Calculated properties

At the HSE level, C on O's site next to a vacancy of O in monoclinic ZrO2 in P21/c (charge +1, spin 1/2, on the O site with 4 Zr at a mean 2.21 Å and the O site with 3 Zr at a mean 2.09 Å, about C1 symmetry, nucleus: O with 3 Zr at 2.03 to 2.19 Å, 3.05 Å from the atom with the most spin) (remark: this charge is never the stable one) shows a ¹⁷O principal hyperfine coupling constant (smallest in magnitude) of -0.75 MHz, a principal component of A(¹⁷O) with the second-largest magnitude of -0.87 MHz, a ¹⁷O principal hyperfine coupling constant (largest in magnitude) of -12.2 MHz and a core spin-polarisation contribution to A_iso(¹⁷O) of 3.09 MHz.
According to a collision-limit estimate on ωB97M-V//PBE0-D3(BJ), the gas-phase reaction Ni(CO)3(PMe3) → Ni(CO)3 + PMe3 (remark: not checked against measurements; unsure, as CCSD(T) disagrees) has a log10 of the upper limit to the high-pressure-limit rate constant (s⁻¹) at 200 °C of 4.8, a log10 of the upper limit to the high-pressure-limit rate constant (s⁻¹) at 300 °C of 7.2 and a log10 of the upper limit to the high-pressure-limit rate constant (s⁻¹) at 400 °C of 9.0.
According to r2SCAN+rVV10//rev-vdW-DF2, CCH2OH on the (0001) surface of cobalt (remark: the same calculation in rev-vdW-DF2 missed its lab check) has a formation energy relative to CH4(g), H2O(g) and H2(g) of 2.83 eV.
At the r2SCAN with HSE06 band edges level, interstitial Pt in cubic Y2O3 in Ia-3 (remark: a lower state may be missing) shows an E_ZPL (electron capture, initial charge +2) of 2.98 eV, a Franck–Condon shift for electron capture at charge +2 of 1.62 eV and a spectral width of the emission at T = 300 K (e⁻ capture, initial q = +2) of 0.80 eV.
At the r2SCAN + T-matrix and Boltzmann transport level, nitrogen-site phosphorus in beta-Si3N4 (6h N site, charge +1, 1 unpaired electron, no free-carrier scattering, 1e20 defects/cm³, averaged over directions) (remark: this method missed its lab check on dopants that give free carriers; leaves out scattering by the defect's spin or reorientation; this method makes the pure crystal's conductivity far too high) shows a κ_L (300 K, defect mass perturbation only) of 166 W/m-K.
According to r2SCAN+rVV10, one Mn atom on suspended single-layer 1T-HfSe2 with a closest-spaced pair of V_Se, one per face (at the saddle point for penetration through the sheet) (remark: the top is a crossing of two electronic states) has a distance from the sheet's mid-plane of 0.03 angstrom, a Bader charge on the Mn atom of 0.37 e, a d_min(Mn–Se) of 2.54 angstrom, a d_min(Mn–Hf) of 2.82 angstrom and a deformation energy of the sheet of 0.94 eV.
At the GGA-PBEsol level, diffusion of interstitial magnesium in Si (path: the lowest for long-range travel, charge +2) (remark: the same calculation in r2SCAN missed its lab check) shows a migration volume (positive if pressure raises the barrier) of 4.3 Å^3, a dE_m/dε for in-plane biaxial strain, (001) plane (ε > 0 in tension) of -30 meV/%, a minimum strain derivative of the migration barrier over orientations, uniaxial stress along [110] (tensile strain positive) of -38 meV/% and a maximum strain derivative of the migration barrier over orientations, uniaxial stress along [110] (tensile strain positive) of 10 meV/%.
At the r2SCAN on r2SCAN+rVV10 geometries level, a C atom (bonded to 3 H and N; one of 3 alike) of intact adsorbed NMe3 on adsorbate-free Ru(0001) (surface coverage 0.99 nm⁻²) shows a net Bader charge of the carbon atom in the ground state of 0.26 e, a QTAIM charge of C in the presence of the core hole, including the hole's charge of -0.80 e and a number of electrons gained by the adsorbate on core-hole formation from Bader analysis, which overestimates the charge transfer of 0.40.
At the scalar-relativistic MP2 level, the Mn + Tc system (two neutral atoms in free space) (zero of energy at infinitely separated atoms, lowest electronic state obtained) (remark: not checked against measurements) shows a pair potential V(r) at r = 0.7 Å of 527.9 eV, a pair potential V(r) at r = 0.8 Å of 290.9 eV, a pair potential V(r) at r = 0.9 Å of 165.1 eV, a pair potential V(r) at r = 1 Å of 94.71 eV, a pair potential V(r) at r = 1.1 Å of 53.02 eV and a pair potential V(r) at r = 1.2 Å of 27.23 eV.
According to HSE06 ΔSCF on r2SCAN geometries, C on O's site next to Si on Hf's site in HfZrO4 in Pc (polar orthorhombic phase, Hf and Zr in alternate (001) planes, charge -2, on the O site with 2 Hf at 2.13 to 2.25 Å and 2 Zr at 2.13 to 2.26 Å, atom: C with 1 Si at 1.82 Å, 2 Zr at 2.17 to 2.25 Å and 1 Hf at 2.29 Å, part of the defect) (remark: such values missed their lab check) has a C 1s core-level binding energy shift relative to substitutional C on the O site in charge state -2 of 0.67 eV.
According to scalar-relativistic MP2, the Kr + Zr system (two neutral atoms in free space) (zero of energy at infinitely separated atoms, lowest electronic state obtained) (remark: not checked against measurements) has a pair potential V(r) at r = 0.35 Å of 6078.6 eV, a pair potential V(r) at r = 0.4 Å of 4236.4 eV, a pair potential V(r) at r = 0.45 Å of 3087.9 eV, a pair potential V(r) at r = 0.5 Å of 2249.8 eV, a pair potential V(r) at r = 0.6 Å of 1206.1 eV and a pair potential V(r) at r = 0.7 Å of 708.1 eV.
According to ωB97M-V/SMD//B3LYP-D4 with 12 explicit outer waters, Ba(C2H3O2)(H2O)7⁺ (aq) (dodecahedral, singlet, ligand bound by 1 carboxyl O; ligand, in any protonation state: acetate) has a total IAO charge on the outer water molecules of 0.16 e.
According to harmonic transition-state theory on RPBE//rev-vdW-DF2, SiClF3_ads → SiF3_ads + Cl_ads on silicon-terminated NiSi2(111) (remark: the reactant is unbound in this method, so this means little) has a log10 of the forward rate constant in s⁻¹ at 200 °C of 1.6, a log10 of the forward rate constant in s⁻¹ at 300 °C of 3.4 and a log10 of the forward rate constant in s⁻¹ at 400 °C of 4.7.
At the HSE level, gallium-site chromium in β-Ga2O3 (charge 0, spin 3/2, on the Ga site with 6 O at a mean 2.00 Å, about Cs symmetry, nucleus: Cr with 6 O at 1.96 to 2.04 Å, part of the defect and with the most spin) (remark: not checked against measurements; the sign means little, as η is near 1) shows an eQV_zz/h at the ⁵³Cr nucleus of 4.53 MHz and an electric field gradient asymmetry parameter of 1.
At the harmonic transition-state theory on RPBE//rev-vdW-DF2 level, the reaction CHOH* → COH* + H* on Si-terminated TaSi2(10-12) (remark: the surface itself rearranges) shows a log10 of the forward rate constant in s⁻¹ at 200 °C of 8.3, a log10 of the forward rate constant in s⁻¹ at 300 °C of 9.2, a log10 of the forward rate constant in s⁻¹ at 400 °C of 9.9 and a log10 of the reverse reaction rate per site in s⁻¹ at unit coverages and 300 °C of 7.3.
At the HISS level, a self-trapped-hole peroxide center with net charge +2 in amorphous In-Ga mixed oxide ([In]:[Ga] = 2:1) (no more than a few Å from an O site at the VB top that originally had Ga–O bonds of 1.86 and 1.87 Å and one In–O bond of 2.15 Å, Fermi level at E_c, defect-free film taken as zero) (remark: a learned potential made the glass; not checked against measurements, and a related check on crystals missed; one site in one model) shows a formation energy of the defect in the +2 charge state of 3.44 eV.
At the GGA-PBEsol level, the symmetric (112)[1-10] tilt boundary of a rutile TiO2 bicrystal (remark: not checked against measurements; may depend on the cell's size; the cut leaves faces that lie above the crystal's plain ones) shows a separation energy of 2.24 J m-2.
According to scalar-relativistic r2SCAN, the Nb + Ir system (two neutral atoms in free space) (spin treatment: unrestricted, state: lowest found) has a 2M_S at R = 1.8 Å of 2 and a 2M_S at R = 2 Å of 2.
According to LAK on r2SCAN geometries, an O atom (bonded to 1 In, 1 Ga and 2 Zn; to 1 Ga and 2 Zn without the defect; 3.81 Å from the defect) at interstitial H (charge -1; as a hydroxyl; nearest metals Zn at 2.2 Å, Ga at 2.4 Å, Ga at 2.6 Å, In at 2.7 Å and Ga at 3.1 Å) in am-InGaZnO4 (remark: such values missed their lab check; a learned potential made the glass; the structure isn't a minimum in HSE06; metals trap two of the electrons, and in HSE06 such forms are almost never as stable as charge +1; includes a lasting rearrangement of the glass) has a ¹⁷O quadrupolar coupling constant C_Q of -4.09 MHz.
At the LDA on r2SCAN+rVV10 geometries level, the 180° domain boundary on (21-30) in wurtzite Al0.917Y0.083N (IDB* domain wall, kink-to-kink distance 2½ cells, step carried by the kinks already present, one random site decoration over 216 sites) (remark: not checked against measurements) shows a σ_DW of 268 mJ/m².
According to PBE0-D3(BJ)//ωB97X-D3(BJ), gaseous ScMe (name: methylscandium) has an electronic energy difference (triplet minus singlet) of 0.09 eV.
At the r²SCAN level, H bound to the V vacancy in V2N in P-31m (H coordination: 5 V + 2 N) (remark: rough, from a coarse k-mesh) shows a relaxation volume ΔV_rel of -2.0 Å^3.
According to r²SCAN, the hydrogen–vacancy complex (H_i–V_O) in α-Al2O3 in R-3c (charge -3, C1 symmetry, atom: the defect's H, with 2 Al as neighbours) has a highest single-atom vibrational wavenumber with all other atoms frozen of 1933 1/cm, a second-highest vibrational wavenumber from the single-atom partial Hessian (all other atoms frozen) of 1495 1/cm and a lowest principal Einstein frequency of the atom with the rest of the lattice held fixed of 958 1/cm.
According to r²SCAN, polar orthorhombic (space group No. 29) HfO2 co-substituted with La (6.25% of cation sites) and Al (6.25% of cation sites) plus compensating O-site vacancies (3.12% of O sites) (cell and ions relaxed to zero stress, single Hf28La2Al2O62 SQS cell, single-domain state, 1 along the long axis, 3 along P measured from the fluorite phase) (remark: not checked against measurements; the polar phase is strongly distorted) has a stiffness tensor element c11 of 274 GPa, a stiffness tensor element c22 of 356 GPa, a stiffness tensor element c33 of 363 GPa, a stiffness tensor element c23 of 121 GPa, a stiffness tensor element c13 of 83 GPa and a stiffness tensor element c12 of 104 GPa.
According to HSEsol, lanthanum-site yttrium in hexagonal La2O3 (lowest formation energy configuration for each q) (remark: the supercell may bias an open shell's anisotropy; not checked against measurements) has a slope of defect formation energy vs. (001) biaxial tensile strain, charge state +1, Fermi level at VBM of 10 meV/%, a dE_f/dε for uniaxial stress ∥ [100] (ε > 0 in tension, q = +1, E_F = E_VBM, min. over orientations) of -7 meV/% and a max ∂E_form/∂ε for [100] uniaxial stress, tension positive, maximum taken over orientations, charge state q = +1, ε_F = VBM of 8 meV/%.
At the transition-state theory on optB88-vdW//r2SCAN+rVV10 level, the reaction [C2H3O2]* + Hf(OtBu)4 → OtBu* + [C2H3O2]Hf(OtBu)3 (Hf(OtBu)4 = tetrakis(tert-butoxo)hafnium) at a full inhibitor layer of acetic acid (bound by AcOH + OH* → C2H3O2* + H2O; 3.4 per nm²) on amorphous SiO2 film surface with an areal OH density of 4.1/nm² (lateral cell area 1.45 nm², under 10 Pa of gas) (remark: not checked against measurements; an unconfirmed saddle; one patch of a glass that a learned potential made; the slab has a lower form; with estimated vibrations) shows a log10 of net reaction events per site per second at 150 °C, disregarding competing reactions of -1.1, a log10 of net reaction events per site per second at 250 °C, disregarding competing reactions of -2.0 and a log10 of net reaction events per site per second at 350 °C, disregarding competing reactions of -2.6.
At the r²SCAN level, the (111) intrinsic stacking fault in AlAs in F-43m (2% in-plane biaxial tension (strain)) shows an excess volume per unit fault area, ΔV/A of 0.032 angstrom and an electron potential-energy step across the fault, towards the cation face of 0.066 eV.
According to CCSD(T)//ωB97X-D3(BJ), gaseous AlMe2(SiCl3) (name: dimethyl(trichlorosilyl)aluminium) (remark: not checked against measurements) has an ionisation energy (vertical) of 9.58 eV, an adiabatic ionization energy (rearranged cation) of 8.48 eV, an EA_vert of 0.45 eV, an adiabatic EA of 1.13 eV and an anion vertical electron detachment energy (VEDE) of 1.95 eV.
At the harmonic transition-state theory on optB88-vdW//rev-vdW-DF2 level, the step in which adsorbed Al(CH3)3Cl and adsorbed Ir(CO)3 react to give adsorbed Ir(CH3)(CO)3 and adsorbed Al(CH3)2Cl on Al/Ir-terminated IrAl(110) (remark: the same calculation in rev-vdW-DF2 missed its lab check on barriers; only an estimate, as no saddle converged) shows a base-10 logarithm of the per-site forward rate constant in s⁻¹ at 200 °C and unit coverages of 0.3, a base-10 logarithm of the per-site forward rate constant in s⁻¹ at 300 °C and unit coverages of 2.2, a base-10 logarithm of the per-site forward rate constant in s⁻¹ at 400 °C and unit coverages of 3.5 and a log10 of the reverse reaction rate per site in s⁻¹ at unit coverages and 300 °C of -4.8.
According to harmonic transition-state theory on optB88-vdW//rev-vdW-DF2, the reaction Mo((CH3)3CN)2* → Mo(CH3C(CH2)(CH3)N)((CH3)3CN)* + H* on Mo(321) (remark: the same calculation in rev-vdW-DF2 missed its lab check on barriers) has a log10 of the forward rate constant in s⁻¹ at 200 °C of 8.3, a log10 of the forward rate constant in s⁻¹ at 300 °C of 9.1, a log10 of the forward rate constant in s⁻¹ at 400 °C of 9.7 and a log10 of the reverse reaction rate per site in s⁻¹ at unit coverages and 300 °C of -0.3.
At the r2SCAN ΔSCF level, an In atom (with a share of the trapped electrons; neighbours O at 2.15, 2.16, 2.23, 2.27 and 2.30 Å; nearest metal In at 2.96 Å; 4.3 Å from the defect) at interstitial H (charge -1; as a hydroxyl; nearest metals In at 2.7 Å, In at 2.8 Å, In at 2.8 Å, Ga at 2.9 Å and Zn at 3.3 Å) in amorphous In-Ga-Zn-O (In:Ga:Zn = 3:1:2) (remark: not checked against measurements; a learned potential made the glass; it may ionize in a larger cell; metals trap two of the electrons, and in HSE06 such forms are almost never as stable as charge +1; without the cell's charged background, about 0.2 eV higher per unit of positive charge) shows a ΔBE(In 3d) relative to the In mean in the defect-free film of -0.88 eV.
According to r²SCAN, an O atom (bonded to 2 In and 2 Ga; 3.59 Å from the defect) at interstitial H (charge -1; as H on metal; nearest metals Ga at 1.7 Å, Ga at 1.8 Å, In at 2.7 Å, Zn at 3.0 Å and Ga at 3.3 Å) in amorphous In-Ga-Zn oxide (In:Ga:Zn = 2:1:2) (remark: such values missed their lab check; a learned potential made the glass; usually not the lowest form at this charge; the sign means little, as η is near 1) has a ¹⁷O quadrupolar coupling constant C_Q of 2.00 MHz and a quadrupolar asymmetry parameter η_Q of 0.97.